DFT results

Hf₂CuSi₄ in No. 63, (021) facet | DFT (PBEsol) | vacuum work function 4.6 eV
Ti₂N in No. 63, (130) facet | DFT (r2SCAN) | vacuum work function 3.4 eV
ScAuAl2 in Cmcm, (010) surface | r²SCAN+rVV10 | vacuum work function 3.7 eV
Tb₂Pt₉Ge₃ in No. 15, (010) facet | DFT (r2SCAN) | vacuum work function 4.3 eV
Sc5Si3 in P63/mcm, (0001) surface | DFT (r2SCAN) | vacuum work function 2.7 eV
NpSe3 in P21/m, (001) surface | r²SCAN+rVV10 | vacuum work function 5.5 eV
hR24-WB₃, (101̄4) facet | DFT (r2SCAN) | vacuum work function 4.9 eV
Zr6RuO in P-1, (121) surface | DFT (r2SCAN) | vacuum work function 3.9 eV
LuB₄ in No. 127, (221) facet | r²SCAN+rVV10 | vacuum work function 4.0 eV
Ta₂CuGa₃ in No. 194, (112̄0) facet | DFT (r2SCAN) | vacuum work function 4.5 eV
ScTi₂N₂ in No. 71, (105) facet | r²SCAN+rVV10 | vacuum work function 3.0 eV
YGa in Cmcm, (010) surface | DFT (r2SCAN) | vacuum work function 2.9 eV
Ti₃MoIr₂ in No. 164, (123̄2) facet | DFT (r2SCAN) | vacuum work function 3.8 eV
Y₄SbS₂ in No. 63, (001) facet | r²SCAN+rVV10 | vacuum work function 3.3 eV
TbFe₂GeN in No. 63, (110) facet | DFT (r2SCAN) | vacuum work function 3.3 eV
CaPtIn₂ in No. 63, (170) facet | DFT (r2SCAN) | vacuum work function 3.4 eV
Zr₄CuO₂ in No. 63, (130) facet | DFT (r2SCAN) | vacuum work function 3.4 eV
BaCuSb₂ in No. 129, (112) facet | r²SCAN+rVV10 | vacuum work function 3.8 eV
ThMn₄Al₈ in No. 139, (001) facet | DFT (r2SCAN) | vacuum work function 3.6 eV
Y₃Se₂ in No. 166, (011̄2) facet | DFT (r2SCAN) | vacuum work function 2.9 eV
epsilon1-Cu₃Ge in No. 59, (001) facet | DFT (PBEsol) | vacuum work function 4.6 eV [measured: Cu3Ge (ε1 (orthorhombic), Pmmn): work function 4.47 eV (film, epitaxial on c-plane sapphire, twinned, average over surface, KPFM)]
Sc3PdAl3Si2 in P-62m, (20-21) surface | r²SCAN+rVV10 | vacuum work function 4.2 eV
EuMoO4 in I41/a, (114) surface | r²SCAN+U+rVV10 | vacuum work function 4.1 eV
Mn₃FeGa₄ in No. 123, (102) facet | DFT (r2SCAN) | vacuum work function 4.3 eV
Sr₃Pd₇B₂ in No. 166, (101̄4) facet | DFT (r2SCAN) | vacuum work function 3.0 eV
NiAs-type ScTe, (101̄1) facet | DFT (r2SCAN) | vacuum work function 2.6 eV
Pd₅Au₂Ga in No. 139, (114) facet | DFT (r2SCAN) | vacuum work function 5.0 eV
Ta₂NiP in No. 11, (012) facet, spin polarization neglected | DFT (r2SCAN) | vacuum work function 4.3 eV
Mg₆Ni in No. 2, (010) facet, spin polarization neglected | DFT (r2SCAN) | vacuum work function 3.6 eV
GdAl3 in P63/mmc, (10-10) surface | DFT (r2SCAN) | vacuum work function 3.2 eV
Hf₂Ni₃Si in No. 194, (101̄2) facet, spin polarization neglected | DFT (r2SCAN) | vacuum work function 3.5 eV
Ti₂WB₂ in No. 127, (301) facet | DFT (r2SCAN) | vacuum work function 4.0 eV